Simulation summary

| Crystal | Symmetry | System | Theory | Remark | Result |
|---|---|---|---|---|---|
| orthorhombic Rh2B | Pnnm, No. 58 | (001)-oriented surface, 4.7 Å slab | HSE06 hybrid DFT | doubtful: it includes the strain energy of another functional's geometry | surface formation energy 2.77 J m⁻² |
| AgTeO3 | P21/m | Bi substituting for Te (6-fold site), 1 in 8 | r2SCAN meta-GGA | - | lattice parameter a 5.526 Å; lattice parameter b 7.513 Å; c 6.899 Å; average distance from the impurity site to the 6 nearest atoms 2.115 Å; lattice volume change on a per-atom basis 0.837 % |
| trigonal Ni3Pd2Co3 | P3m1, No. 156 | - | GGA-PBEsol | - | elastic constant C13 136.7 GPa; elastic constant C33 384.0 GPa; elastic constant C44 67.40 GPa; largest atomic spin magnetic moment 1.877 μ_B; polycrystalline Poisson's ratio ν (Hill average) 0.325 |
| majindeite (Mo3Mg2O8) | - | Cd_Mg center (6-fold site), 1/4 substitution | r2SCAN meta-GGA | doubtful: a label or description may not fit the structure that was computed | substitution energy 3.43 eV |
| tetragonal Bi5InCa2 | I4/mmm, No. 139 | neutral In_Bi center (next to 8 Bi and 4 Ca), 32-atom supercell, elemental reference states | PET-OMAD-S (machine-learned potential) | - | energy of formation 0.02 eV |
| orthorhombic AuYLaSi3 | Fmmm, No. 69 | Cd_Au center, 1/4 substitution | HSE06 hybrid DFT | - | substitution energy 1.79 eV |
| rhombohedral barium hexafluorotitanate | R-3m, No. 166 | - | HSE06 hybrid DFT | - | calculated E_g (direct) 6.948 eV |
| Co5Ge | Cmmm | neutral Co vacancy (site 1 of 3), 36-atom cell | PBEsol+DMFT | - | largest long-lived d-shell local moment in the paramagnetic state 0.979 μ_B; largest instantaneous d-electron local moment 1.639 μ_B |
| Al5NP3As | Imm2 | (100) surface, 5.6 Å film | GGA-PBEsol | - | average nearest-neighbour interatomic distance 2.216 Å; film thickness (nucleus to nucleus) 4.542 Å; minimum interatomic distance 1.875 Å |
| monoclinic ordered Mg0.5Zn2.5Au | C2/m, No. 12 | - | HSE06 hybrid DFT | - | calculated band gap E_g 0.00 eV |
| Zn6SSe5 | R3 | Cd substituting for Zn (site 4 of 4), 1 in 24 | HSE06 hybrid DFT | - | calculated largest spacing between adjacent energy levels near the Fermi level 2.423 eV; calculated gap between the highest occupied and lowest unoccupied levels 2.423 eV |
| cubic CoAsTe | P2_13, No. 198 | - | SCAN+rVV10 | doubtful: it includes the strain energy of another functional's geometry | ΔH_f -0.27 eV per atom |